Simulation summary

PET-OMat-S (machine-learned potential) gives YAuNiGe2 (space group I-4m2) a C44 of 39.39 GPa, a Voigt-Reuss-Hill Poisson ratio ν_VRH of 0.363, an isotropic aggregate V_P of 4.030 km s⁻¹, an isotropic aggregate V_S of 1.870 km s⁻¹ and a Debye temperature from elastic wave velocities of 238.8 K. PBEsol predicts that CaLaCuGa (space group F-43m) has a C44 of 33.60 GPa, an orientationally averaged unscreened plasma frequency of 4.400 eV, a (ρλ)_avg over directions of 12.96 10⁻¹⁶ Ω m², a Voigt-Reuss-Hill Poisson ratio ν_VRH of 0.287, an isotropic aggregate V_P of 3.999 km s⁻¹ and an isotropic aggregate V_S of 2.184 km s⁻¹. PET-OMat-S (machine-learned potential) gives In2BP3 (space group I-4m2) a C44 of 45.29 GPa, a Voigt-Reuss-Hill Poisson ratio ν_VRH of 0.292, a hardness (Vickers, empirical estimate) of 5.751 GPa, an isotropic aggregate V_P of 5.395 km s⁻¹, an isotropic aggregate V_S of 2.922 km s⁻¹ and a Debye temperature from elastic wave velocities of 353.7 K. PET-MAD-S 1.6 (machine-learned potential) predicts that Hf2In2N (space group R-3m) has a C44 of 49.69 GPa, a Voigt-Reuss-Hill Poisson ratio ν_VRH of 0.247, an isotropic aggregate V_P of 4.183 km s⁻¹, an isotropic aggregate V_S of 2.424 km s⁻¹ and a Debye temperature from elastic wave velocities of 302.2 K. PET-OMat-S (machine-learned potential) predicts that AuCuInGaSe4 (space group I-4) has a C44 of 24.93 GPa, a Γ-point frequency of the computational cell's topmost phonon branch of 221.7 cm⁻¹, a Voigt-Reuss-Hill Poisson ratio ν_VRH of 0.343, an isotropic aggregate V_P of 3.622 km s⁻¹, an isotropic aggregate V_S of 1.772 km s⁻¹ and a Debye temperature from elastic wave velocities of 201.5 K. PET-MAD-S 1.6 (machine-learned potential) predicts that HfTaNb4N6 (space group P-6m2) has a C44 of 174.4 GPa, a Voigt-Reuss-Hill Poisson ratio ν_VRH of 0.203, an isotropic aggregate V_P of 6.853 km s⁻¹, an isotropic aggregate V_S of 4.184 km s⁻¹ and a Debye temperature from elastic wave velocities of 622.4 K. MACE-MPA-0 (machine-learned potential) gives NbRuSi (space group P4/nmm) a C44 of 97.64 GPa, a Voigt-Reuss-Hill Poisson ratio ν_VRH of 0.297, an isotropic aggregate V_P of 6.247 km s⁻¹, an isotropic aggregate V_S of 3.358 km s⁻¹ and a Debye temperature from elastic wave velocities of 448.5 K. SevenNet-0 (machine-learned potential) predicts that CrGe2 (space group I4/mmm) has a C44 of 23.00 GPa, a Voigt-Reuss-Hill Poisson ratio ν_VRH of 0.372, an isotropic aggregate V_P of 3.921 km s⁻¹, an isotropic aggregate V_S of 1.772 km s⁻¹ and a Debye temperature from elastic wave velocities of 244.1 K.